Q: What does harmonic transition-state theory on RPBE//rev-vdW-DF2 give for the reaction Zn(C2H5)(dmap)* → Zn(dmap)* + C2H5* on Ni(111) (dmap: 1-dimethylamino-2-propoxide)?
A: The log10 of the forward rate coefficient in s⁻¹ at 200 °C is 6.6, the log10 of the forward rate coefficient in s⁻¹ at 300 °C is 7.6, the log10 of the forward rate coefficient in s⁻¹ at 400 °C is 8.3, the common logarithm of the rate constant of the back reaction in s⁻¹ per site, at 300 °C and unit coverages is 7.6 and the common logarithm of the reaction probability per molecule striking the surface from the gas at 300 °C is -9.1.

Task: estimate the PBE0-D3(BJ)//ωB97X-D3(BJ) result for the gas-phase dissociation GeHMe2Cl → GeHMe2 + Cl (remark: not checked against measurements).
Answer: BDE(0 K) 4.34 eV

Q: What does ωB97X-D3(BJ) give for gaseous BCl(OtBu)⁺ (singlet, cation of: (tert-butoxo)chloroboron)?
A: The Hirshfeld partial charge on boron is 0.46 e, the Hirshfeld partial charge on chlorine is 0.18 e and the OtBu Hirshfeld charge is 0.36 e.

Q: What does HSE06 (relaxed in HSE06) give for H_i in a-In-Ga-Zn-O (In:Ga:Zn = 2:3:1) (mean value over the sites) (remark: a learned potential made the glass; not checked against measurements; in r2SCAN it would probably ionise first at some sites)?
A: The lowest single-jump barrier, M–H → M′–H, charge -1 is 0.93 eV.